First-principles data

reaction Ru(cymene)(tmm)(g) + 7/2 chd(g) → Ru(s) + 35/6 C6H6(g) + 13/2 H2(g), chd: 1,3-cyclohexadiene, cymene: p-cymene, tmm: trimethylenemethane by optB88-vdW//rev-vdW-DF2 (remark: this method missed its lab check, putting depositions too far uphill) -> reaction energy without zero-point or thermal corrections -0.45 eV, reaction free energy at 200 °C with each gas at 1 bar -6.29 eV, reaction free energy at 300 °C with each gas at 1 bar -7.23 eV, reaction free energy at 400 °C with each gas at 1 bar -8.18 eV